Computed values

compound; symmetry; case; theory; remark; shortest Pt–Si distance around Pt (×4) [Å]; Pt–Si stretching force constant for the 4 nearest Si neighbors [eV/Å²]
3C-silicon carbide; F-43m, No. 216; point defect Pt_C, defect charge of +2; HSE06; from a small supercell, whose images affect the defect strongly; 2.23; 16.1